DFT results

Within PBE+rVV10L, the neutral point defect W_Ta in Ta₂NbWAl₁₂ in Pmmm (calculated in a cell of 32 atoms) is found to have a density of states N(E) averaged over approximately EF ± 0.4 eV of 0.294 states/eV per atom.
Within optB88-vdW, a neutral Pt vacancy in HfPtSe2Te2 in P3m1 (24-atom cell) is found to have a density of states N(E) averaged over approximately EF ± 0.4 eV of 0.459 states/eV per atom.
The point defect C_N (next to 3 Mo and 3 Ta) in TaMo₃N₄ in P-6m2 (25% C substitution) was studied in DFT (PBEsol), where its density of states N(E) averaged over approximately EF ± 0.4 eV equals 0.348 states/eV per atom.
Na₆ZnGa₂ in C2/m was studied in RPBE, where its density of states N(E) averaged over approximately EF ± 0.4 eV equals 0.428 states/eV per atom.
The neutral point defect Va_Si in ordered TiSi₀.₅Ge₀.₅ in P2/m (calculated in a cell of 24 atoms) was studied in DFT (PBE), where its density of states N(E) averaged over approximately EF ± 0.4 eV equals 0.756 states/eV per atom.
Within PBE+D3(BJ), the neutral point defect Hᵢ in MoVS₂Se₂ in P3m1 (calculated in a cell of 24 atoms) is found to have a density of states N(E) averaged over approximately EF ± 0.4 eV of 0.235 states/eV per atom, a spin polarisation near the Fermi level of -15.30 %, a net spin magnetisation per cell of 2.329 μB and a largest local magnetic moment (spin contribution) of 0.657 μB.
Within AM05, WHfO₄ in Pmmm is found to have a density of states N(E) averaged over approximately EF ± 0.4 eV of 0.496 states/eV per atom.
Within PBE+rVV10L, PdNiGe2 in Pmn21 is found to have a density of states N(E) averaged over approximately EF ± 0.4 eV of 0.337 states/eV per atom.
A vanadium atom occupying a tin lattice site in WSnSe₄ in P-6m2 (1-in-4 replacement) was studied in PBE+D3(BJ), where its density of states N(E) averaged over approximately EF ± 0.4 eV equals 0.316 states/eV per atom, its spin polarisation near the Fermi level equals 5.76 %, its net spin magnetisation per cell equals 0.429 μB and its largest local magnetic moment (spin contribution) equals 0.487 μB.
A15 Nb₃Au was studied in DFT-LDA, where its density of states N(E) averaged over approximately EF ± 0.4 eV equals 1.144 states/eV per atom.
Within DFT (PBE), the neutral point defect Va_Co in ScTiCo₄ in F-43m (calculated in a cell of 24 atoms) (remark: doubtful) is found to have a density of states N(E) averaged over approximately EF ± 0.4 eV of 1.268 states/eV per atom, a spin polarisation near the Fermi level of -36.63 %, a net spin magnetisation per cell of 10.39 μB and a largest local magnetic moment (spin contribution) of 1.072 μB.
Within DFT (PBEsol), TiVCu₃In₃ in P4mm is found to have a density of states N(E) averaged over approximately EF ± 0.4 eV of 0.740 states/eV per atom.
Within DFT (PBEsol), ZnNiIn4O8 in F-43m is found to have a density of states N(E) averaged over approximately EF ± 0.4 eV of 0.220 states/eV per atom, a spin polarisation near the Fermi level of -97.79 %, a largest local magnetic moment (spin contribution) of 1.556 μB and a ΔE_mix vs. Fd-3m ZnIn₂O₄ and Fd-3m NiIn₂O₄ of 0.177 meV/atom.
Within DFT (PBE), the neutral point defect Oᵢ in NbWMoSi₆ in Fmm2 (calculated in a cell of 27 atoms) is found to have a density of states N(E) averaged over approximately EF ± 0.4 eV of 0.239 states/eV per atom.
Within DFT (PBE), Au₄PbSiP₂Sb₂ in Amm2 is found to have a density of states N(E) averaged over approximately EF ± 0.4 eV of 0.374 states/eV per atom.
Mo2GaC MAX phase in P63/mmc was studied in DFT (PBEsol), where its density of states N(E) averaged over approximately EF ± 0.4 eV equals 0.573 states/eV per atom.
Within DFT (PBEsol), CuCdSn2O6 in R3 is found to have a density of states N(E) averaged over approximately EF ± 0.4 eV of 0.267 states/eV per atom, a spin polarisation near the Fermi level of -83.16 % and a largest local magnetic moment (spin contribution) of 0.620 μB.
Within r2SCAN meta-GGA, the point defect Ga_Al in B2 nickel monoaluminide in Pm-3m (12.5% Ga substitution) is found to have a density of states N(E) averaged over approximately EF ± 0.4 eV of 0.435 states/eV per atom.
Within DFT (PBE), Hf2Ge in I4/mcm is found to have a density of states N(E) averaged over approximately EF ± 0.4 eV of 0.428 states/eV per atom.
The neutral point defect Oᵢ in LuTiSi in P4/nmm (calculated in a cell of 24 atoms) was studied in r2SCAN meta-GGA, where its density of states N(E) averaged over approximately EF ± 0.4 eV equals 0.706 states/eV per atom.
The neutral point defect Va_Ta (site 1 of 2) in ordered Ta₀.₅Nb₀.₅N in Cm (calculated in a cell of 24 atoms) was studied in DFT (PBE), where its density of states N(E) averaged over approximately EF ± 0.4 eV equals 0.231 states/eV per atom.
The neutral point defect Va_Au in Au₂InGa₂ in P6₃/mmc (calculated in a cell of 30 atoms) was studied in DFT (PBEsol), where its density of states N(E) averaged over approximately EF ± 0.4 eV equals 0.366 states/eV per atom.
The neutral point defect Va_Cd in CaCd₃ in Pm-3m (calculated in a cell of 32 atoms) was studied in DFT (PBE), where its density of states N(E) averaged over approximately EF ± 0.4 eV equals 0.506 states/eV per atom.
Within DFT (PBEsol), the neutral point defect Va_Nb in NbCo₂Al in P4/mmm (calculated in a cell of 32 atoms) is found to have a density of states N(E) averaged over approximately EF ± 0.4 eV of 0.736 states/eV per atom.
Pt₆GeGaSi in P-6 was studied in SCAN, where its density of states N(E) averaged over approximately EF ± 0.4 eV equals 0.364 states/eV per atom.
Within r²SCAN+D3(BJ), the neutral point defect Va_Ti (site 2 of 2) in Ti₃WSi₈ in C2 (calculated in a cell of 36 atoms) is found to have a density of states N(E) averaged over approximately EF ± 0.4 eV of 0.315 states/eV per atom.
Within DFT (PBEsol), the neutral point defect Va_O (next to 2 Re) in Re₃MoO₁₂ in Im-3m (calculated in a cell of 32 atoms) (remark: doubtful) is found to have a density of states N(E) averaged over approximately EF ± 0.4 eV of 0.247 states/eV per atom.
Within DFT (PBEsol), Cu₂Ti₃CrS₈ in R-3m (remark: doubtful) is found to have a density of states N(E) averaged over approximately EF ± 0.4 eV of 0.349 states/eV per atom and a spin polarisation near the Fermi level of -4.48 %.
Within DFT (PBEsol), a neutral Sb vacancy in GeSb2Te4 in R-3m (28-atom cell) is found to have a density of states N(E) averaged over approximately EF ± 0.4 eV of 0.509 states/eV per atom.
ZrV2W3Si3 in Amm2 was studied in LAK, where its density of states N(E) averaged over approximately EF ± 0.4 eV equals 0.514 states/eV per atom.
Within DFT (PBE), B2 TiRu is found to have a density of states N(E) averaged over approximately EF ± 0.4 eV of 0.298 states/eV per atom.
Within DFT (PBE), Sr₂SnRuO₆ in I4/m (remark: not the ground state) is found to have a density of states N(E) averaged over approximately EF ± 0.4 eV of 0.332 states/eV per atom, a spin polarisation near the Fermi level of -85.86 % and a largest local magnetic moment (spin contribution) of 1.412 μB.